DFT results

| Crystal | Symmetry | Method | Result |
|---|---|---|---|
| Ni₇Ti₂ | Fmmm, #69 | GGA-PBEsol | mean atomic volume 11 Å3/atom |
| La2DyAg | I4/mmm | r²SCAN | formation enthalpy -0.1 eV/atom |